First-principles data

Crystal & Case & Theory & Quadrupole coupling constant e²qQ/h of ⁷⁵As [MHz] & Atomic spin population (Voronoi partitioning) [electrons] \\
\hline
zinc blende gallium monoarsenide & Si–vacancy defect pair (Si$_{Ga}$–V$_{Ga}$), charge -1, spin 1/2, about C1 symmetry, nucleus: As with 3 Ga at 2.42 to 2.46 Å, 3.6 Å from the atom with the most spin & DD-PBE0 on HSE06 geometries & -39.8 & 0.101 \\